Compound  Case  Theory  Remark  Arrhenius desorption activation energy of the intact molecule at 250 °C [eV]  Base-10 logarithm of the Arrhenius A factor for non-dissociative desorption in s⁻¹ at 250 °C  log10(k$_{des}$/s⁻¹) for molecular desorption at 150 °C  log10(k$_{des}$/s⁻¹) for molecular desorption at 250 °C  log10(k$_{des}$/s⁻¹) for molecular desorption at 350 °C
a-SiO$_{2}$ with a surface OH coverage of 4.1 per nm²  HfCl4 adsorbed on a full inhibitor layer of butyl(dimethylamino)dimethylsilane (bound by SiMe2(nBu)(NMe2) + H* → SiC6H15* + C2H7N; 2.1 per nm²), 1.45 nm² cell  transition-state theory on r²SCAN+rVV10  not checked against measurements; one patch of a glass that a learned potential made; the slab has a lower form; with estimated vibrations  0.80  17.3  7.8  9.6  10.8